Computed values

crystal & space group & system & theory & remark & result \\
\hline
rhombohedral Al$_{7}$Cu$_{2}$Y$_{2}$Ca & R-3m, no. 166 & Cd at the Al position (CdAl) (6-fold site), 1 in 28 & DFT (r2SCAN) & - & a-axis lattice constant 5.527 Å; unit cell dimension c 25.42 Å; mean dopant-site bond length (CN = 6) 2.802 Å; ΔV$_{atom}$/V$_{atom}$ 0.651 % \\
tetragonal Ir$_{4}$Sc$_{5}$Mg & P4/mmm, no. 123 & (110) surface, 8.9 Å film & DFT (LDA) & - & density of states within about 0.2 eV of the Fermi energy 0.727 states/eV per atom \\
tetragonal Ta$_{8}$Ti & I4/mmm, no. 139 & (100) surface, 4.9 Å film & EAM (force field) & - & surface energy per unit area 2.44 J/m² \\
tetragonal Pd$_{4}$Sr$_{2}$P$_{3}$Sb & P-4m2, no. 115 & Cd at the Sb position (CdSb), 1 in 4 & rMS-RPBEl & doubtful: it includes the strain energy of another functional's geometry & substitution energy 0.65 eV \\